AsAt₃ (R3̄, rhombohedral) by PBEsol => mean electron mass 0.36 m_e